DFT results

According to r2SCAN+rVV10, Pb at the Si position (site 1 of 7) in Sn₄Ge₅Si₇ (space group Cm) (on 1 of 14 sublattice sites) has an electronic DOS in a window of about ±0.4 eV centered on the Fermi energy of 0.073 states/eV per atom.
At the HSE06 level, InGa₃Al₂N₄P₂ (space group C2) (remark: doubtful: it includes the strain energy of another functional's geometry) shows a formation energy per atom of -0.44 eV atom⁻¹.